DFT results

Y2AlSi2 (No. 71), uniaxial [010] strain of +1.5% | r2SCAN | DOS near EF (about ±0.2 eV): 0.459 states/eV per atom | energy relative to the unstrained structure: 1.094 meV/atom | σ (uniaxial, tension positive): 1.080 GPa
KLaHfFeO6 (No. 216) | vdW-DF-C09 | DOS near EF (about ±0.2 eV): 0.333 states/eV per atom | spin polarization near EF: -100 % | largest single-site spin moment (m_max): 1.608 μB
MgCdTe2 (No. 122), [001] axis strained by +3%, remaining dimensions unchanged | mBJ | calculated minimum direct band gap: 2.481 eV
CaZrO3 (No. 140) | PBE (remark: doubtful) | hole effective mass mh* harmonically averaged over directions: 0.853 mₑ
Sn2GeSi (No. 25) | PBEsol (remark: doubtful) | DOS near EF (about ±0.2 eV): 0.069 states/eV per atom
MgMnTe2 (No. 8) | PBEsol | shortest Te–neighbor distance in the first coordination shell: 2.677 Å | maximum first-shell bond length around tellurium: 2.801 Å
Ga2MoO6 (P42/mnm) | r2SCAN | hole effective mass mh* harmonically averaged over directions: 1.709 mₑ | G_VRH: 103.8 GPa | Young's modulus E in the Hill approximation: 269.2 GPa | second-order elastic constant C11: 281.4 GPa | second-order elastic constant C12: 190.1 GPa
Cs2AlGaS4 (No. 5) | MS2 | effective mass of electrons: 0.43 mₑ